{"compound": "InSn", "space_group": "P4/mmm", "method": "SevenNet-0 (machine-learned potential)", "lowest optical phonon frequency at Γ (imaginary shown as negative) [cm^-1]": 20.12}
{"compound": "Hf2Ge2SeS", "space_group": "P4mm", "method": "r²SCAN", "lowest optical phonon frequency at Γ (imaginary shown as negative) [cm^-1]": 87.52}
{"compound": "NbW2Mo9", "space_group": "Immm", "system": "(010) biaxial strain, ε = -0.75%", "method": "PET-OMat-S (machine-learned potential)", "lowest optical phonon frequency at Γ (imaginary shown as negative) [cm^-1]": 130.5}
{"compound": "Al3N2As", "space_group": "I-4m2", "system": "on the lattice of Al3N2P", "method": "r²SCAN", "lowest optical phonon frequency at Γ (imaginary shown as negative) [cm^-1]": 144.2}
{"compound": "YRhIn2", "space_group": "Cmcm", "system": "(100) biaxial strain, ε = -0.8%", "method": "GGA-PBEsol", "lowest optical phonon frequency at Γ (imaginary shown as negative) [cm^-1]": 80.65}
{"compound": "In3AlPSb3", "space_group": "Amm2", "system": "keeping the In3AlAsSb3 lattice", "method": "r²SCAN", "lowest optical phonon frequency at Γ (imaginary shown as negative) [cm^-1]": 39.10}
{"compound": "Cs2Na2OIBr", "space_group": "I4mm", "method": "MACE-MPA-0 (machine-learned potential)", "lowest optical phonon frequency at Γ (imaginary shown as negative) [cm^-1]": 32.26}
{"compound": "ScAsSe3", "space_group": "P2_1/m", "method": "GGA-PBEsol", "lowest optical phonon frequency at Γ (imaginary shown as negative) [cm^-1]": 53.14}
{"compound": "α-Zn2V2O7", "system": "(001) biaxial strain, ε = +3%", "method": "GGA-PBEsol", "lowest optical phonon frequency at Γ (imaginary shown as negative) [cm^-1]": 77.24, "mean electronic dielectric constant ε_∞": 4.357, "directionally averaged long-wavelength refractive index": 2.087}
{"compound": "ScCd3AlO6", "space_group": "R3m", "system": "at 16 gigapascals", "method": "MACE-MPA-0 (machine-learned potential)", "lowest optical phonon frequency at Γ (imaginary shown as negative) [cm^-1]": -34.23}
{"compound": "AgGaSe2O8", "space_group": "C2/m", "method": "r2SCAN+D3(BJ)-ATM", "lowest optical phonon frequency at Γ (imaginary shown as negative) [cm^-1]": 54.08, "mean electronic dielectric constant ε_∞": 3.340, "directionally averaged long-wavelength refractive index": 1.827}
{"compound": "CaPdCuP2", "space_group": "I-4m2", "method": "PET-OMat-S (machine-learned potential)", "lowest optical phonon frequency at Γ (imaginary shown as negative) [cm^-1]": 83.49}